Calculations on solid Cr(C11H11)2 (C11H11 has SMILES Cc1ccc(C)[c-]2cccc12) (molecular crystal, space group Cc, 4 formula units per primitive cell) with rev-vdW-DF2 yield a mean Cr–C bond distance of 2.159 Å, a closest approach of carbon and hydrogen atoms in different molecules of 2.49 Å, a shortest H···H contact between neighboring molecules of 2.11 Å, a shortest C···C contact between neighboring molecules of 3.47 Å and a closest approach of chromium and carbon atoms in different molecules of 4.12 Å.